DFT results

tetragonal Ba2ZrTiO6 (space group I4mm), on the lattice of Pb2ZrTiO6 / DFT (PBE) / calculated smallest direct gap: 2.447 eV
TiVS4, 2D sheet / hybrid DFT (HSE06) / calculated band gap: 0.00 eV
tetragonal Sr2RuPbO6 (space group I4/m) / MACE-MPA-0 (machine-learned potential) / lowest optical phonon at the zone centre (negative if imaginary): -110.5 cm⁻¹
RhCo (space group P3m1) / MACE-MPA-0 (machine-learned potential) / volume: 12.9 Å³/atom